Calculated properties

[DFT-r2SCAN] Ti5Si3 (#193), Cd_Si (remark: not checked against measurements): defect formation energy of dissolved Cd, chemical potentials fixed by bulk Cd and bulk Si = 3.00 eV